Computed values

Calculations on rhombohedral YAlN2 (space group #166) with DFT-LDA (remark: doubtful: it includes the strain energy of another functional's geometry) yield a formation energy of -1.7 eV atom⁻¹.
Calculations on C3Si5 (space group Pmm2) with PET-OMat-S (machine-learned potential) yield a formation energy of 0.5 eV atom⁻¹.